crystal, space group, system, functional, remark, substitution energy [eV]
intermetallic Zr2Nb3Fe, R-3m, "Co_{Fe} center, 1/4 substitution", mBEEF, doubtful: it includes the strain energy of another functional's geometry, -0.3
intermetallic YAg8Al4, C2/m, "Zn_{Al} center, 1/8 substitution", GGA-PBEsol, -, 0.2
tantalum vanadium nitride (TaVN), P3m1, "Nb_{Ta} center, 1/9 substitution", r2SCAN+SOC, -, 0.0
C3 P2 Ti5, R-3m, "B_{C} center (site 1 of 2), 1/12 substitution", r2SCAN+D3(BJ)-ATM, -, 1.1
Al1 N1 O1 Zn1, Pca2_1, "As_{N} center, 1/8 substitution", PET-OMat-S (machine-learned potential), -, 3.6
zinc-blende BeSe, F-43m, "Fe substituting for Be, 1 in 27", HSE06 hybrid DFT, doubtful: it includes the strain energy of another functional's geometry, 1.2
intermetallic Mg12RhIn3, P4/mmm, "Tl_{In} center (site 2 of 2), 1/6 substitution", optPBE-vdW, doubtful: it includes the strain energy of another functional's geometry, 0.2
Cd6 S5 Se1, P2/m, "P_{S} center (site 3 of 3), 1/10 substitution", vdW-DF2, doubtful: it includes the strain energy of another functional's geometry, 2.3
Ag1 Au1 Br4 Cl2 Cs2, I4/mmm, "Se_{Cl} center, 1/8 substitution", r2SCAN+D4, doubtful, 2.6
Zr3Au2In, P4/mmm, "Ti substituting for Zr (next to 4 Au, 4 In and 4 Zr), 1 in 12", MACE-MPA-0 (machine-learned potential), -, 0.4
barium gold gallium germanide (BaAu2GaGe), Cmme, "In_{Ga} center, 1/6 substitution", r2SCAN+SOC, doubtful: it includes the strain energy of another functional's geometry, 0.0
CsCuBi2S4, P21/m, "Se substituting for S (next to 4 Bi), 1 in 16", HSE06 hybrid DFT, "doubtful: the cells may differ in a second way, such as a distortion that only some of them made, so their differences needn't come from the stated change", -0.2
NbS, P-3m1, "In substituting for Nb, 1 in 18", r2SCAN meta-GGA, -, 2.6
ordered Cd0.25Hg0.5Zn0.25Te, P-42m, "Ga_{Zn} center, 1/4 substitution", DFT-LDA, doubtful: it includes the strain energy of another functional's geometry, 0.5
As1 Ca2 N1 Zn1, P4/mmm, "Sn_{As} center, 1/6 substitution", BEEF-vdW, doubtful: it includes the strain energy of another functional's geometry, 1.4
intermetallic AuCu4Sn, F-43m, "Ga_{Sn} center, 1/4 substitution", r2SCAN+SOC, doubtful, -0.1